DFT results

Within optB88-vdW, the (110) surface of hafnium tantalum niobium carbide Hf2Ta2NbC5 in I4/mmm (thickness t = 9.0 Å) is found to have a density of states within about 0.2 eV of the Fermi level of 0.213 states/eV per atom.
Cd substituting for In in InAl3P4 in R3m (1 in 4) was studied in HSE06 (remark: doubtful: it includes the strain energy of another functional's geometry), where its substitution energy equals 1.28 eV.
intermetallic Ca3PtGa3Sn2 in P-62m was studied in PET-MAD-S 1.6 (machine-learned potential), where its formation energy equals -0.69 eV/atom.
Within PET-OMat-S (machine-learned potential), intermetallic Ag4CuNi4 in C2/m is found to have a transverse speed of sound in a polycrystal of 1.907 km/s and an elastic Debye temperature of 265.9 K.
the calcium tungsten nitride Ca2W2N5 in C2/m was studied in r²SCAN+D3(BJ), where its density of states within about 0.2 eV of the Fermi level equals 0.171 states/eV per atom.
Within r²SCAN+SOC, the calcium tin phosphide Ca4SnP in P4/mmm is found to have a density of states within about 0.4 eV of the Fermi level of 0.355 states/eV per atom.
A neutral Sb vacancy (next to 2 Al and 4 Ga) in GaAlAsSb in Pmm2 (24-atom cell) was studied in r²SCAN, where its mean outward shift of the defect site's first shell of neighbours equals -0.493 Å and its largest shift of a host atom equals 0.998 Å.
Within GGA-PBEsol, the (101) surface of intermetallic Rh5AgIn4 in P4/mmm (thickness t = 12.5 Å) is found to have a work function of 4.05 eV.